{"formula": "Ba2NiSbO6", "sg": "Fm-3m", "xc": "r²SCAN", "formation energy [eV atom⁻¹]": -2.13}
{"formula": "Ba3Pd7In2", "sg": "C2/m", "xc": "r²SCAN", "formation energy [eV atom⁻¹]": -0.64}
{"formula": "V5MnRu6", "sg": "Cmmm, no. 65", "xc": "PET-OMat-S (machine-learned potential)", "remark": "not the ground state", "formation energy [eV atom⁻¹]": -0.22}
{"formula": "Y3Sc2InN6", "sg": "Pmm2, no. 25", "xc": "SCAN", "formation energy [eV atom⁻¹]": -1.70}
{"formula": "half-Heusler TiRhSb", "sg": "F-43m, no. 216", "xc": "BEEF-vdW", "formation energy [eV atom⁻¹]": -0.76}
{"formula": "Ba2As", "sg": "Fm-3m, no. 225", "xc": "vdW-DF3-opt2", "remark": "doubtful: it includes the strain energy of another functional's geometry", "formation energy [eV atom⁻¹]": -0.93}
{"formula": "BaSr3Sb4O14", "sg": "Amm2", "xc": "GGA-PBEsol", "formation energy [eV atom⁻¹]": -2.11}
{"formula": "CoI3", "sg": "R-3, no. 148", "case": "2D form, layer count 1", "xc": "r2SCAN+rVV10", "formation energy [eV atom⁻¹]": -0.42}
{"formula": "Mg2RhCoSb2", "sg": "Ibam, no. 72", "xc": "HSE", "remark": "doubtful: it includes the strain energy of another functional's geometry", "formation energy [eV atom⁻¹]": -0.52}
{"formula": "ordered Hf0.25Zr0.75PdGe", "sg": "Pm, no. 6", "xc": "GGA-PBEsol", "formation energy [eV atom⁻¹]": -0.96}
{"formula": "ordered Zr0.5Ti0.5Te0.25SeS0.75", "sg": "Pm, no. 6", "xc": "r2SCAN+rVV10", "remark": "doubtful: it includes the strain energy of another functional's geometry", "formation energy [eV atom⁻¹]": -1.46}
{"formula": "CaPdSnGe", "sg": "Cmc21, no. 36", "xc": "SOGGA", "remark": "doubtful: it includes the strain energy of another functional's geometry", "formation energy [eV atom⁻¹]": -0.69}
{"formula": "Hf3Nb2C3N2", "sg": "I4/mmm", "xc": "HSE", "remark": "doubtful: it includes the strain energy of another functional's geometry", "formation energy [eV atom⁻¹]": -1.22}
{"formula": "ordered AlP0.25As0.75", "sg": "P3m1, no. 156", "xc": "LDA", "remark": "doubtful: it includes the strain energy of another functional's geometry", "formation energy [eV atom⁻¹]": -0.51}
{"formula": "Pt4Pd5Ge4", "sg": "I4/m, no. 87", "xc": "r²SCAN", "formation energy [eV atom⁻¹]": -0.42}
{"formula": "MgAg2SnTe2Se2", "sg": "Fmm2, no. 42", "xc": "GGA-PBEsol", "formation energy [eV atom⁻¹]": -0.34}